{"formula": "GdOCl", "sg": "P4/nmm", "case": "(100) surface, 3.9 Å film", "xc": "r²SCAN", "maximum site-projected spin moment [Bohr magnetons]": 6.894}
{"formula": "Fe5Co3Pt2", "sg": "P4/mmm", "xc": "SevenNet-l3i5 (machine-learned potential)", "mean atomic volume [Å³ per atom]": 12.2}
{"formula": "Hf₂PtS₆", "sg": "P-3m1", "case": "substitutional P on the S site (P_S) (site 3 of 3), site fraction 1/24", "xc": "optPBE-vdW", "substitution energy [eV]": 2.76}
{"formula": "BaCu₂Mg(11-20)", "sg": "R-3m", "case": "6.8 Å thick layer", "xc": "r2SCAN+SOC", "E_surf [J/m²]": 0.72}
{"formula": "As₅Ga₈N₃", "sg": "I4/mmm", "xc": "PET-OMat-S (machine-learned potential)", "formation energy [eV/atom]": 0.35}
{"formula": "CdCu₂S₃SeSn", "sg": "Cm", "case": "neutral S vacancy (V_S) (site 1 of 2), 32-atom host supercell", "xc": "r²SCAN", "average outward movement of the atoms coordinating the defect site [Å]": 0.180, "largest atomic shift in the host crystal [Å]": 0.686}
{"formula": "ordered Sc₂S₀.₅Te₂.₅", "sg": "C2/m", "xc": "PET-OMAD-S (machine-learned potential)", "formation energy [eV/atom]": -1.29}
{"formula": "CaYSe2", "sg": "R-3m", "case": "P substituting for Se, 1 in 14", "xc": "DFT-LDA", "N(E) within ~0.4 eV of EF [states/eV per atom]": 0.346}
{"formula": "ordered Cd₀.₆₂₅Zn₀.₃₇₅Se", "sg": "P3m1", "case": "neutral interstitial Zn (Znᵢ), 48-atom simulation cell, with respect to the elemental phases", "xc": "r²SCAN", "energy of formation [eV]": 2.02}
{"formula": "GaNi₂Zr", "case": "thin film exposing the (110) face, ca. 8 Å thick, outermost gallium exchanged for germanium", "xc": "MVS", "N(E) within ~0.2 eV of EF [states/eV per atom]": 0.675}
{"formula": "MnFe4Al3", "sg": "P4/mmm", "case": "(110) surface, 6.0 Å film", "xc": "GGA-PBEsol", "E_surf [J/m²]": 2.58}
{"formula": "Au₃Pt", "sg": "P-6m2", "xc": "DFT-LDA", "remark": "doubtful", "N(E) within ~0.4 eV of EF [states/eV per atom]": 0.419}
{"formula": "Cr₆LaS₈", "sg": "R-3", "case": "substitutional Cl on the S site (Cl_S) (3-fold site), site fraction 1/16", "xc": "r²SCAN", "substitution energy [eV]": -0.26}
{"formula": "Al₂As₂GaP(001)", "sg": "Immm", "case": "5.7 Å thick layer", "xc": "v2-sregTM", "work function [eV]": 4.80}
{"formula": "Al₃PdSc₃Si₂(10-10)", "sg": "P-62m", "case": "17.1 Å thick layer", "xc": "r2SCAN+D3(BJ)", "E_surf [J/m²]": 1.72}
{"formula": "InRh₅Ta₄(110)", "sg": "P4/mmm", "case": "8.1 Å thick layer", "xc": "HSE12s", "N(E) within ~0.2 eV of EF [states/eV per atom]": 0.674}
{"formula": "Br₂Li₄O(100)", "sg": "I4/mmm", "case": "3.9 Å thick layer", "xc": "HSE", "calculated energy band gap [eV]": 5.11}
{"formula": "CGe", "sg": "P-6m2", "xc": "GGA-PBEsol", "mean atomic volume [Å³ per atom]": 12.1}
{"formula": "PtSe₂Te₂Zr", "sg": "Cm", "xc": "HSE06+D3(BJ)", "calculated energy band gap [eV]": 0.00}
{"formula": "Al₂As₅BGa₂", "sg": "R3m", "xc": "optB86b-vdW", "remark": "doubtful: the gap is so narrow that the bands may be crossed or inverted", "calculated lowest direct bandgap [eV]": 0.133}
{"formula": "NbSeTe", "sg": "R3m", "case": "isolated sheet, 3 layers thick", "xc": "DFT-LDA", "N(E) within ~0.2 eV of EF [states/eV per atom]": 0.996}
{"formula": "NaLaOsH6", "sg": "F-43m", "case": "Mg substituting for Na, 1 in 8", "xc": "r2SCAN+D3(BJ)", "substitution energy [eV]": 1.50}
{"formula": "IrLaNSi", "sg": "P4/nmm", "case": "substitutional Al on the Si site (Al_Si), site fraction 1/8", "xc": "HSE", "N(E) within ~0.4 eV of EF [states/eV per atom]": 0.251}
{"formula": "NbSn", "sg": "Cmcm", "case": "(001) surface, 11.1 Å film", "xc": "HSE", "work function [eV]": 3.66}